Computed values

crystal	case	theory	remark	core-level O 1s binding energy (from the vacuum level of the adsorbate-free surface, calibrated to one measured line) [eV]	core-level O 1s binding-energy shift (relative to the substrate's own line) [eV]	initial-state part of the O 1s shift (relative to the substrate's own line) [eV]	final-state (screening) part of the O 1s shift (relative to the substrate's own line) [eV]
TMS-functionalized α-cristobalite SiO₂(101) with 2.4 O-TMS and 2.4 OH per nm²	surface O atom (bonded to H and Si, and to Al of the adsorbate; 3.3 Å below the adsorbate-free surface's top heavy atom) beside intact adsorbed AlMe2(OiPr), adsorption density 0.61 nm⁻²	r²SCAN ΔSCF on r²SCAN+rVV10 geometries	its lab check passed, but had no case like this; one of several forms of this termination	538.87	1.61	1.44	0.17